Computed values

## BaMgAg2V2O8 in P-3
TASK results
calculated smallest direct gap: 3.605 eV